DFT-r2SCAN run on SnSSe (110) surface in I41md, 10.6 Å thick film (remark: doubtful: it includes the strain energy of another functional's geometry) finished: surface formation energy = 0.33 J/m²
PET-MAD-S 1.6 (machine-learned potential) run on HfTi3N2 in Amm2, (010) surface, 13.9 Å film finished: surface formation energy = 2.32 J/m²
SevenNet-l3i5 (machine-learned potential) run on ordered Ga0.6Al0.4P (11-20) surface in R3m, 7.8 Å thick film finished: surface formation energy = 0.78 J/m²
DFT-r2SCAN run on Ag2GeS3 (100) surface in Cmc21, 17.5 Å thick film (remark: doubtful: it includes the strain energy of another functional's geometry) finished: surface formation energy = 0.18 J/m²